Calculated properties

formula; symmetry; case; functional; result
trigonal CaTi2PAs; P3m1; pressurized to 4 GPa; LDA; density of states within about 0.2 eV of the Fermi level 1.208 states/eV per atom
Hf2ZrC3; I4/mmm; -; PBE; density of states within about 0.2 eV of the Fermi level 0.137 states/eV per atom
tetragonal YNi2Si2; I4/mmm; -; PBEsol; "density of states within about 0.2 eV of the Fermi level 0.606 states/eV per atom; Drude plasma energy (mean over directions) 5.029 eV; Drude plasma energy (in the basal plane) 4.508 eV; Drude plasma energy (along c) 5.935 eV; resistivity times mean free path, ρλ (mean over directions) 9.754 10⁻¹⁶ Ω m²; resistivity times mean free path, ρλ (in the basal plane) 11.41 10⁻¹⁶ Ω m²"
trigonal ScVBr6; P-31m; ε_[1-100] = +2%, uniaxial; r2SCAN+rVV10; "density of states within about 0.2 eV of the Fermi level 0.672 states/eV per atom; spin polarisation near the Fermi level 100 %; largest spin moment on one atom 1.944 μB"
monoclinic ordered SnCdS0.5Se1.5; Pm; lattice parameters set to Sn2Ge2SSe3 values; LDA; density of states within about 0.2 eV of the Fermi level 0.098 states/eV per atom
BiTe; Fm-3m; -; PBE; density of states within about 0.2 eV of the Fermi level 0.832 states/eV per atom
orthorhombic HfSi; Cmmm; -; PBEsol; "density of states within about 0.2 eV of the Fermi level 0.405 states/eV per atom; mean Fermi velocity 5.278 10⁵ m/s"
orthorhombic NbMoN2; Imm2; under biaxial strain of +3% in the (001) plane; PBE; "density of states within about 0.2 eV of the Fermi level 0.383 states/eV per atom; energy relative to the unstrained cell 40.71 meV/atom; mean in-plane stress, positive in tension 19.47 GPa"